Computed values

Compound; System; Method; Remark; Result
amorphous mixed oxide of indium, gallium and zinc in the atomic proportions 10:1:1; "O atom (bonded to 3 In and 1 Zn; 3.27 Å from the defect) at an O vacancy holding one H (charge +1; as H on metal; the missing O was bonded to 4 In; nearest metals In at 2.2 Å, In at 2.2 Å, In at 2.3 Å, In at 2.3 Å and In at 3.4 Å)"; HSE06 on r2SCAN geometries; "such values missed their lab check; a learned potential made the glass"; oxygen-17 quadrupolar coupling C_Q 2.37 MHz
amorphous InGaZnO4 of low density (4.75 g/cm³); O atom (bonded to 2 In and 1 Ga at 1.84 to 2.21 Å), defect-free, quenched sample 6; r²SCAN; "such values missed their lab check; a learned potential made the glass"; "oxygen-17 quadrupolar coupling C_Q 6.22 MHz; EFG tensor asymmetry 0.34"
amorphous mixed oxide of indium, gallium and zinc in the atomic proportions 1:1:2; O atom (bonded to 2 In and 2 Zn at 2.02 to 2.26 Å), defect-free quenched configuration #2; HSE06 on r2SCAN geometries; "such values missed their lab check; a learned potential made the glass; the sign means little, as η is near 1"; oxygen-17 quadrupolar coupling C_Q 3.24 MHz
amorphous In-Ga oxide (In:Ga = 1:1); "O atom (neighbours Ga at 1.83 Å (which has 4 O), Ga at 1.92 Å (4 O), In at 2.12 Å (5 O); 3.94 Å from the defect) at an O vacancy (charge +2; the missing O was bonded to 1 In and 2 Ga; nearest metals Ga at 1.7 Å, Ga at 1.8 Å, In at 2.1 Å, Ga at 3.0 Å and Ga at 3.2 Å)"; r²SCAN; "such values missed their lab check; a learned potential made the glass"; "oxygen-17 quadrupolar coupling C_Q 5.46 MHz; EFG tensor asymmetry 0.41"
amorphous In-Zn mixed oxide with a molar In-to-Zn ratio of 1:1; O atom (bonded to 4 In at 2.12 to 2.32 Å), defect-free quenched configuration #4; LAK on r2SCAN geometries; "such values missed their lab check; a learned potential made the glass"; oxygen-17 quadrupolar coupling C_Q -1.55 MHz
amorphous mixed oxide of indium, gallium and zinc in the atomic proportions 1:3:6; O atom (bonded to 1 Ga and 3 Zn at 1.84 to 2.07 Å), defect-free quenched configuration #3; LAK on r2SCAN geometries; "such values missed their lab check; a learned potential made the glass"; oxygen-17 quadrupolar coupling C_Q -1.87 MHz
amorphous In-Ga-Zn oxide (In:Ga:Zn = 5:1:3); "O atom (bonded to 4 In; to 3 In and 1 Zn without the defect; 2.63 Å from the defect) at interstitial H (charge -1; as H on metal; nearest metals Zn at 1.7 Å, In at 1.9 Å, In at 2.9 Å, Zn at 3.1 Å and In at 3.5 Å)"; HSE06 on r2SCAN geometries; "such values missed their lab check; a learned potential made the glass; usually not the lowest form at this charge; includes a lasting rearrangement of the glass"; oxygen-17 quadrupolar coupling C_Q 4.38 MHz
amorphous mixed oxide of indium, gallium and zinc in the atomic proportions 2:1:2; O atom (bonded to 2 Ga and 2 Zn at 1.83 to 2.24 Å), defect-free quenched configuration #3; LAK on r2SCAN geometries; "such values missed their lab check; a learned potential made the glass"; oxygen-17 quadrupolar coupling C_Q 4.58 MHz